rutile HfO2 (P42/mnm, No. 136)
functional: HSE06
calculated direct gap Eg,dir: 5.523 eV
expt.: HfO2 (phase not stated): smallest direct gap = 5.9 eV